When gaseous Ir(CO)(PF3) (name: carbonyl(trifluorophosphine)iridium) is calculated with PBE0-D3(BJ)//ωB97X-D3(BJ) (remark: not checked against measurements; includes a large, rough spin-orbit shift), the adiabatic IE is 8.07 eV and the vertical electron affinity is 1.27 eV.

We ran B2GP-PLYP-D3(BJ)//ωB97X-D3(BJ) on gaseous BMeEt (name: ethyl(methyl)boron) and found that its adiabatic IE is 5.92 eV.

When gaseous SnCl2(NEtMe) (name: dichloro(ethylmethylamido)tin) is calculated with B2GP-PLYP-D3(BJ)//ωB97X-D3(BJ) (remark: not checked against measurements; the ion is at best metastable), the adiabatic IE is 7.87 eV.

We ran ωB97M-V//ωB97X-D3(BJ) on gaseous C6F5 (name: pentafluorophenyl radical) (remark: a ground state's spin is unsure; spin-contaminated) and found that its adiabatic IE is 9.63 eV.

We ran ωB97M-V//ωB97X-D3(BJ) on gaseous GaCl2Br (name: bromodichlorogallium) (remark: not checked against measurements) and found that its adiabatic IE is 10.81 eV, its vertical electron affinity is 0.54 eV, its adiabatic electron affinity EA_ad is 1.96 eV and its vertical detachment energy of the anion is 3.22 eV.

When gaseous AlMeBr (name: bromo(methyl)aluminium) is calculated with PBE0-D3(BJ)//ωB97X-D3(BJ), the adiabatic IE is 6.92 eV.

When gaseous RuFCl2 (name: dichlorofluororuthenium) is calculated with CCSD(T)//ωB97X-D3(BJ) (remark: not checked against measurements; a ground state's spin is unsure), the adiabatic IE is 9.86 eV.

We ran r2SCAN-D4//ωB97X-D3(BJ) on gaseous i-C3F7 (name: heptafluoroisopropyl radical) and found that its adiabatic IE is 10.02 eV.

We ran CCSD(T)//ωB97X-D3(BJ) on gaseous GaFBr2 (name: dibromofluorogallium) (remark: not checked against measurements) and found that its adiabatic IE is 10.95 eV, its vertical electron affinity is 0.64 eV, its adiabatic electron affinity EA_ad is 1.90 eV and its vertical detachment energy of the anion is 3.17 eV.

When gaseous RhF3 (name: rhodium trifluoride) is calculated with r2SCAN-D4//ωB97X-D3(BJ) (remark: not checked against measurements; a ground state's spin is unsure), the adiabatic IE is 11.28 eV, the adiabatic electron affinity EA_ad is 3.14 eV and the vertical detachment energy of the anion is 3.46 eV.

We ran B2GP-PLYP-D3(BJ)//ωB97X-D3(BJ) on gaseous TiCl2(NH2)2 (name: diamidodichlorotitanium) (remark: not checked against measurements; spin-contaminated) and found that its adiabatic IE is 9.18 eV.

We ran ωB97M-V//ωB97X-D3(BJ) on gaseous CF3C(OH)CHC(O)CH2 (remark: not checked against measurements) and found that its adiabatic IE with rearrangement upon ionization is 8.16 eV.

We ran B2GP-PLYP-D3(BJ)//ωB97X-D3(BJ) on gaseous GeF2 (name: difluorogermylene) (remark: not checked against measurements) and found that its adiabatic IE is 11.50 eV, its vertical electron affinity is 0.55 eV, its adiabatic electron affinity EA_ad is 0.72 eV and its vertical detachment energy of the anion is 0.88 eV.

When gaseous FeF2(CO)3 (name: tricarbonyldifluoroiron) is calculated with r2SCAN-D4//ωB97X-D3(BJ) (remark: not checked against measurements; a ground state's spin is unsure), the adiabatic IE is 8.55 eV, the adiabatic electron affinity EA_ad is 3.27 eV and the vertical detachment energy of the anion is 3.25 eV.

We ran ωB97M-V//ωB97X-D3(BJ) on gaseous PH2I (name: iodophosphine) (remark: not checked against measurements) and found that its adiabatic IE is 9.27 eV, its vertical electron affinity is -0.01 eV, its adiabatic electron affinity EA_ad is 1.18 eV and its vertical detachment energy of the anion is 2.36 eV.

We ran ωB97M-V//ωB97X-D3(BJ) on gaseous CHCl=CHCl (name: (Z)-1,2-dichloroethylene) (remark: the ion is twisted about the double bond) and found that its adiabatic IE is 9.37 eV.